Compound	Case	Functional	Largest spin moment on one atom [μB]
VSe$_{2}$	2D sheet	rSCAN	1.086